First-principles data

compound & system & method & remark & result \\
\hline
F⁻ attack on a Si(OSiH$_{3}$)$_{2}$F-OSiH$_{3}$ cluster representing SiO$_{2}$ with Si–O bond rupture in aqueous medium & with 3 extra explicit water molecules and 1 M etchant, via an associative route & ωB97M-V/SMD//B3LYP-D4 & this method missed its lab check; the change with temperature is unreliable & Gibbs free energy of activation ΔG‡ at 80 °C for the greatest climb from the reactants or any previously reached minimum 91.6 kJ mol⁻¹; decadic logarithm of the Eyring–Polanyi rate per bond in s⁻¹ at 80 °C with etchant at 1 mol dm⁻³ -0.7 \\
interstitial H in amorphous In-Ga oxide (In:Ga = 1:2) & charge -1, as a hydroxyl whose O is bonded to Ga at 1.95 Å, In at 2.21 Å, with the next O 1.82 Å from H & r²SCAN & a learned potential made the glass; this method's wavenumbers just missed their lab check & harmonic O–H stretch wavenumber 3336 cm⁻¹; O-H bond length 0.985 angstrom; net charge on H by Bader partitioning 0.60 e \\
O-vacancy defect in a-In-Ga-Zn-O of metal composition In:Ga:Zn = 2:1:1 (atomic) & mean of the samples & HISS & a learned potential made the glass; not checked against measurements & activation energy for long-range migration out of the deepest trap site, charge +2 1.45 eV \\
bare W(110) & inhibitor layer of imidazole (bound by imidazole → C3H3N2* + ½ H2), 1.48 nm² cell & r2SCAN+rVV10 & this method missed its lab check on layers' densities and losses & saturation coverage, until sites run out or further molecules gain over 2.0 eV less than the first 6.1 molecules per nm² \\